Simulation summary

[ωB97X-D3(BJ)] reactant-side complex (gas-phase oxidative addition, Mo(C6H6)(CO)2 + HCl → MoH(C6H6)Cl(CO)2), multiplicity = 1: scissile Cl–H bond distance = 1.28 Å, Mayer bond order (MBO) of the Cl–H bond cleaved during the reaction = 0.94, d(Mo–Cl) for the bond formed by the reaction = 2.58 Å, MBO of the Mo–Cl bond that forms in the reaction = 0.37, d(Mo–H) for the bond formed by the reaction = 3.17 Å, MBO of the Mo–H bond that forms in the reaction = 0.00
[HSE06//r2SCAN+rVV10] initially bare hexagonal La2O3(0001), after replacing 7.5 O per nm² by 2 Cl each, reaction O(surface) + 2 HCl(g) → 2 Cl(surface) + H2O(g), 1.20 nm² cell (remark: not checked against measurements; a rebuilt layer, which a real surface needn't reach): coverage-averaged reaction energy, 0 → this coverage = -2.75 eV, average reaction energy from 5.8 per nm² to this coverage = -2.21 eV
[DFT (r2SCAN)] amorphous In-Ga-Zn oxide (In:Ga:Zn = 4:2:3), In atom (bonded to 6 O; 3.83 Å from the defect) at an O vacancy (charge 0; the missing O was bonded to 2 In and 1 Zn; nearest metals In at 1.8 Å, Zn at 2.0 Å, In at 2.1 Å, In at 3.5 Å and Ga at 3.5 Å) (remark: not checked against measurements; a learned potential made the glass; with the core hole its sign may differ): In 1s binding energy shift without final-state effects, relative to the In average in the defect-free film = 0.03 eV, defect-induced initial-state shift in the In 1s binding energy of the same atom = -0.03 eV
[hybrid DFT (HSE06)] gallium substituting for aluminum near the interface of amorphous Al2O3 on amorphous InGa3Zn2O8, site in the amorphous Al2O3 film, 0.3 Å off interface 2, CN = 4 (O) (remark: one site in one model): M_tot (spin) for charge state +2 = 0.00 μB, minimum bond length at the Ga atom (Ga–O bond), charge state +2 = 1.806 Å, Q(Ga) from IAO analysis, charge state +2 = 1.17 e